Task: estimate the DFT-r2SCAN result for an O atom (bonded to 2 Ga and 1 Zn; 3.71 Å from the defect) at interstitial H (charge -1; as H on metal; nearest metals Zn at 1.6 Å, Zn at 1.8 Å, Ga at 2.8 Å, Ga at 3.0 Å and In at 3.1 Å) in amorphous InGaZnO₄ quenched at 3 K/ps (remark: not checked against measurements; a learned potential made the glass; usually not the lowest form at this charge; without the cell's charged background, about 0.2 eV higher per unit of positive charge; with the core hole its sign may differ).
Answer: initial-state O 1s binding-energy shift (relative to its element's mean in the defect-free film) -0.03 eV and initial-state O 1s binding-energy shift (relative to the same atom without the defect) 0.11 eV

Task: estimate the PBEsol on HSE06 geometries result for O-site C neighboring Si-site Sn in quartz (silica) [#154] (charge +1, spin 1/2, about C1 symmetry, nucleus: O with 1 Si at 1.61 Å and 1 Sn at 1.97 Å, 2.83 Å from the atom with the most spin) (remark: this charge is never the stable one).
Answer: isotropic ¹⁷O hyperfine coupling a -11.6 MHz, axial ¹⁷O hyperfine coupling b (A∥ = a + 2b) -0.62 MHz, quadrupole coupling eQVzz/h of ¹⁷O -3.41 MHz and net spin on the atom (in its Voronoi cell) 0.010 electrons